Calculated properties

With r2SCAN+rVV10, we obtain for BSe in Cmc2₁ a formation enthalpy of -0.24 eV atom⁻¹.
With DFT (r2SCAN), we obtain for the ordered KCd₀.₅Zn₀.₅P (001) surface in Pmmn a surface energy γ of 0.57 J/m2.
Calculations on Zr₂₄IrO₄₇ in P1 with DFT-PBEsol yield a bulk modulus of 189 GPa.
With hybrid DFT (HSE06), we obtain for Sr₃Y₂Mo₃O₆N₆ in Ia-3 a theoretical Eg^dir of 3.52 eV and a theoretical Eg^SOC of 3.51 eV.